Formula; Symmetry; System; Functional; Remark; Surface energy σ [J/m²]
CsCl-type LaTl (110) surface; -; 11.1-Å-thick slab; PBEsol; -; 0.80
VAlO₃ (100) surface; No. 11; 4.9-Å-thick slab; r²SCAN+D3(BJ); not the ground state; 1.77
Ca2Rh6B; Fm-3m; (111) surface, 4.7 Å film; PET-OMAD-S (machine-learned potential); -; 1.48
Ti3CuAl2; P2/m; (001) surface, 13.7 Å film; EAM (force field); -; 1.25
YPt₂Ge (001) surface; No. 62; 8.3-Å-thick slab; HISS; doubtful: it includes the strain energy of another functional's geometry; 1.50
BaSrSi (100) surface; No. 62; 8.4-Å-thick slab; PBEsol; -; 0.56
LuScO3; Pnma; (001) surface, 10.6 Å film; r2SCAN; -; 1.63
Ti4W; P21/m; (010) surface, 6.9 Å film; EAM (force field); -; 1.55
Mg₈In₃ (100) surface; No. 12; 9.6-Å-thick slab; TM; doubtful: it includes the strain energy of another functional's geometry; 0.94
Fr₂ScInCl₆ (110) surface; No. 225; 15.4-Å-thick slab; r2SCAN; -; 0.13
NbW (100) surface; No. 129; 11.3-Å-thick slab; LDA; doubtful: it includes the strain energy of another functional's geometry; 3.05
Mn4RhCo3; I4/mmm; (100) surface, 4.0 Å film; BEEF-vdW; doubtful: it includes the strain energy of another functional's geometry; 2.25
Pd3Zn2O8; C2/m; (100) surface, 9.4 Å film; r²SCAN+rVV10; -; 0.60
Fe₆Ge₂P (10-10) surface; No. 189; 5.5-Å-thick slab; r2SCAN; -; 1.60
CaMg₂Cu₂ (100) surface; No. 139; 4.2-Å-thick slab; HSE06; doubtful: it includes the strain energy of another functional's geometry; 0.81
Sr2CoTcO6; I4/m; (100) surface, 8.2 Å film; MACE-MPA-0 (machine-learned potential); not the ground state; 0.83